First-principles data

Within transition-state theory on ωB97M-V//r2SCAN+rVV10, the reaction C5HF6O2* + H2 → Hhfac + H* at a full inhibitor layer of hexafluoroacetylacetone (enol) (bound by Hhfac + OH* → C5HO2F6* + H2O; 0.7 per nm²) on methylated amorphous SiO2 (a model of SiOCH), with 2.8 Si-CH3 and 1.4 OH per nm² (1.45 nm² cell, gas at 10 Pa) (remark: r2SCAN+rVV10 missed its lab check on layers' densities and losses; one patch of a glass that a learned potential made; the slab may have a lower form) is found to have an Arrhenius activation energy at 250 °C, relative to the adsorbed state of 1.99 eV, a log k (base 10, k in s⁻¹) for the surface reaction from the adsorbed state at 250 °C of -10.4, a base-10 logarithm of the reverse rate coefficient in s⁻¹ at 250 °C of -1.7, an Arrhenius desorption energy E_des of the gaseous product, T = 250 °C of 0.53 eV, a log10 k in s⁻¹ for the product desorption step at 250 °C of 12.7 and a decadic logarithm of the reaction probability per incident molecule at 250 °C of -23.0.
Within transition-state theory on r2SCAN+rVV10, the reaction Mo(cht)(CO)3 → Mo(cht)(CO)3* (between the inhibitors; Mo(cht)(CO)3 = tricarbonyl(cycloheptatriene)molybdenum) at a full inhibitor layer of 3-hexyne (bound by hexyne → C6H9* + ½ H2; 3.4 per nm²), less one molecule per cell, on bare W(110) (1.48 nm² cell, gas at 10 Pa) (remark: not checked against measurements; from a constrained structure, not a true saddle; the top may be a constrained point on the way into the layer; with estimated vibrations) is found to have an Arrhenius activation energy at 250 °C, relative to the adsorbed state of 0.46 eV, a log10 of the prefactor of the reaction from the adsorbed state in s⁻¹ at 250 °C of 13.5, a log k (base 10, k in s⁻¹) for the surface reaction from the adsorbed state at 250 °C of 9.0, a base-10 logarithm of the reverse rate coefficient in s⁻¹ at 250 °C of -18.1 and a decadic logarithm of the reaction probability per incident molecule at 250 °C of -3.5.
The reaction O-H* + MoCl5 → O-MoCl4* + HCl on β-Si₃N₄(0001) surface terminated with 6.0 OH nm⁻² and 6.0 NH nm⁻² (supercell area 1.50 nm², p_gas = 10 Pa) was studied in transition-state theory on rev-vdW-DF2//r2SCAN+rVV10 (remark: this method missed its lab check on sticking probabilities; a higher saddle may lie on the way; includes a surface proton's move; the slab has a lower form), where its Arrhenius activation energy at 250 °C, relative to the adsorbed state equals 1.43 eV and its log k (base 10, k in s⁻¹) for the surface reaction from the adsorbed state at 250 °C equals -0.6.
Within transition-state theory on r2SCAN+rVV10, the reaction [C5H7O2]* + Hf(NMe2)4 → NMe2* + [C5H7O2]Hf(NMe2)3* (Hf(NMe2)4 = tetrakis(dimethylamido)hafnium) at a full inhibitor layer of acetylacetone (enol) (bound by Hacac → C5H7O2* + ½ H2; 3.4 per nm²) on clean TiN(100) surface (supercell area 1.78 nm², p_gas = 10 Pa) (remark: not checked against measurements; from a constrained structure, not a true saddle; its electronic state is in doubt; with estimated vibrations) is found to have an Arrhenius activation energy at 250 °C, relative to the adsorbed state of 3.52 eV, a log10 of the prefactor of the reaction from the adsorbed state in s⁻¹ at 250 °C of 7.8 and a log k (base 10, k in s⁻¹) for the surface reaction from the adsorbed state at 250 °C of -26.1.
The reaction Cl* + SiMe3(NMe2) → NMe2* + SiMe3Cl (SiMe3(NMe2) = (dimethylamino)trimethylsilane) on chlorinated monoclinic HfO₂(1̄11) surface with 2.3 terminal and 6.9 bridging Cl atoms per nm² (supercell area 1.31 nm², p_gas = 10 Pa) was studied in transition-state theory on r2SCAN+rVV10 (remark: this method missed its lab check on sticking probabilities; includes the strain of a crowded layer), where its Arrhenius activation energy at 250 °C, relative to the adsorbed state equals 3.03 eV, its log10 of the prefactor of the reaction from the adsorbed state in s⁻¹ at 250 °C equals 9.8, its log k (base 10, k in s⁻¹) for the surface reaction from the adsorbed state at 250 °C equals -19.4, its base-10 logarithm of the reverse rate coefficient in s⁻¹ at 250 °C equals -12.9 and its decadic logarithm of the reaction probability per incident molecule at 250 °C equals -32.9.
Within transition-state theory on rev-vdW-DF2//r2SCAN+rVV10, the reaction [C6H6N]* + HfCp(NMe2)3 → NMe2* + [C6H6N]Hf(C5H5)(NMe2)2 (HfCp(NMe2)3 = (cyclopentadienyl)tris(dimethylamido)hafnium) at a full inhibitor layer of aniline (bound by aniline → C6H6N* + ½ H2; 5.4 per nm²) on bare Cu(111) (1.48 nm² cell, gas at 10 Pa) (remark: not checked against measurements; a surface atom is drawn up, over an unknown barrier; an inhibitor lifts off the surface, over an unknown barrier; from a constrained structure, not a true saddle; with estimated vibrations) is found to have an Arrhenius activation energy at 250 °C, relative to the adsorbed state of 2.61 eV, a log k (base 10, k in s⁻¹) for the surface reaction from the adsorbed state at 250 °C of -12.4 and a decadic logarithm of the reaction probability per incident molecule at 250 °C of -27.5.
The reaction nPrCOOH → C4H7O* + O* + H* (in which further bonds part too; nPrCOOH = butanoic acid) on bare Mo(110) (1.12 nm² cell, gas at 10 Pa) was studied in transition-state theory on optB88-vdW//r2SCAN+rVV10 (remark: r2SCAN+rVV10 missed its lab check on sticking probabilities), where its Arrhenius activation energy at 250 °C, relative to the adsorbed state equals 0.34 eV, its log k (base 10, k in s⁻¹) for the surface reaction from the adsorbed state at 250 °C equals 9.3 and its decadic logarithm of the reaction probability per incident molecule at 250 °C equals 0.0.
The reaction O-H* + Ru(tmm)(CO)3 → O-Ru(CO)3(tmm·H)* (Ru(tmm)(CO)3 = tricarbonyl(trimethylenemethane)ruthenium) at a full inhibitor layer of acetic acid (bound by AcOH + OH* → C2H3O2* + H2O; 4.1 per nm²), less one molecule per cell, on amorphous TiO2 with 4.1 OH per nm² (1.46 nm² cell, gas at 10 Pa) was studied in transition-state theory on ωB97M-V//r2SCAN+rVV10 (remark: not checked against measurements; one patch of a glass that a learned potential made; with estimated vibrations), where its Arrhenius activation energy at 250 °C, relative to the adsorbed state equals 1.24 eV, its log k (base 10, k in s⁻¹) for the surface reaction from the adsorbed state at 250 °C equals 0.5, its base-10 logarithm of the reverse rate coefficient in s⁻¹ at 250 °C equals -2.0 and its log10 of the site-normalized forward reaction rate in s⁻¹ at 250 °C, treating the reaction as irreversible equals -6.0.
The reaction [C2H5O]* + Mo(CO)6 → [C2H5O]Mo(CO)5* + CO at a full inhibitor layer of ethanol (bound by EtOH + OH* → C2H5O* + H2O; 5.4 per nm²) on a-Al₂O₃ (7.2 OH/nm²) (supercell area 1.11 nm², p_gas = 10 Pa) was studied in transition-state theory on optB88-vdW//r2SCAN+rVV10 (remark: not checked against measurements; one patch of a glass that a learned potential made; the slab has a lower form; with estimated vibrations), where its Arrhenius activation energy at 250 °C, relative to the adsorbed state equals 1.76 eV, its log k (base 10, k in s⁻¹) for the surface reaction from the adsorbed state at 250 °C equals -4.7, its base-10 logarithm of the reverse rate coefficient in s⁻¹ at 250 °C equals 13.0 and its decadic logarithm of the reaction probability per incident molecule at 250 °C equals -14.8.
The reaction O-H* + hexyne → O-(hexyne·H)* (hexyne = 3-hexyne) on wurtzite CoO(0001) with 5.7 bridging OH per nm² (a model of cobalt's native oxide) (1.40 nm² cell, gas at 10 Pa) was studied in transition-state theory on HSE06-D3(BJ)//r2SCAN+rVV10 (remark: r2SCAN+rVV10 missed its lab check on sticking probabilities; a lower path may exist), where its Arrhenius activation energy at 250 °C, relative to the adsorbed state equals 2.25 eV, its log k (base 10, k in s⁻¹) for the surface reaction from the adsorbed state at 250 °C equals -10.6, its base-10 logarithm of the reverse rate coefficient in s⁻¹ at 250 °C equals -18.9 and its decadic logarithm of the reaction probability per incident molecule at 250 °C equals -21.5.
The reaction [C4H9S]* + MoCl5 → Cl* + [C4H9S]MoCl4 at a full inhibitor layer of butanethiol (bound by BuSH + OH* → C4H9S* + H2O; 3.1 per nm²) on a-Ta₂O₅ (4.7 OH/nm²) (supercell area 1.27 nm², p_gas = 10 Pa) was studied in transition-state theory on optB88-vdW//r2SCAN+rVV10 (remark: not checked against measurements; a higher saddle may lie on the way; from a constrained structure, not a true saddle; one patch of a glass that a learned potential made; the products lie above the transition state; the slab has a lower form; with estimated vibrations), where its Arrhenius activation energy at 400 °C, relative to the adsorbed state equals 0.24 eV and its log k (base 10, k in s⁻¹) for the surface reaction from the adsorbed state at 400 °C equals 11.4.
Within transition-state theory on optB88-vdW//r2SCAN+rVV10, the reaction Hf(NMe2)4 → C8H23HfN4* + H* (by C-H scission; Hf(NMe2)4 = tetrakis(dimethylamido)hafnium) at a full inhibitor layer of C6H6 (bound by C6H6 → C6H6*; 2.5 per nm²) on clean (0001) surface of ruthenium (supercell area 1.57 nm², p_gas = 10 Pa) (remark: not checked against measurements; includes a rearrangement of the surface; the inhibitors move aside, over an unknown barrier; with estimated vibrations) is found to have an Arrhenius activation energy at 250 °C, relative to the adsorbed state of 1.33 eV, a log k (base 10, k in s⁻¹) for the surface reaction from the adsorbed state at 250 °C of -4.2, a base-10 logarithm of the reverse rate coefficient in s⁻¹ at 250 °C of 5.2 and a decadic logarithm of the reaction probability per incident molecule at 250 °C of -15.2.